Formula & Space group & System & Method & Remark & Result \\
\hline
Au4Pd3Y & C2/m & Y_i⁰, relative to the pure elements, supercell of 32 atoms & r²SCAN & doubtful: a label or description may not fit the structure that was computed & formation energy E_f -1.3 eV \\
FePtO2 & - & (11-20) surface slab, ~8 Å thick, indexed on the ordered crystal's axes & HSE03 & - & calculated Eg 0.0 eV \\
Ca5GaGe2 & I4/mcm & Si substituting for Ga, 1 in 4 & HSE & - & substitutional energy -0.3 eV \\
Al3FeTi2(10-10) surface & P6_3/mmc & d_slab = 13.1 Å & LDA & - & total magnetic moment per atom 0.0 μB per atom \\
CaOCl & - & free-standing 2D crystal & r²SCAN+D3(BJ)-ATM & - & ionisation energy 7.6 eV \\
Co2Fe2NbZr & Imm2 & - & PET-OMat-S (machine-learned potential) & - & ΔHf -0.2 eV/atom \\
Sr2Ca2SO3 & Imm2 & - & GGA-PBEsol & - & cell volume per atom 18 Å3/atom \\
TlLiCs2Cl6 & Fm-3m & Pb_Li, on 1 of 4 sublattice sites & WC & doubtful & substitutional energy 2.1 eV \\
HfGeO4(100) surface & I4_1/amd & d_slab = 10.0 Å & r²SCAN & - & ionisation energy 7.6 eV \\
Zn3IrSc4 & P4/mmm & V_Ir⁰, 32 atoms per supercell & vdW-DF-C09 & - & DOS near EF (about ±0.4 eV) 0.688 states/eV per atom \\
stannite-type ZnCu2SiTe4 & - & Sn_Si, on 1 of 4 sublattice sites & PET-OMat-S (machine-learned potential) & - & substitutional energy -0.3 eV \\
RbClF(110) surface & I4/mmm & d_slab = 8.4 Å & rSCAN & - & electron affinity 2.9 eV \\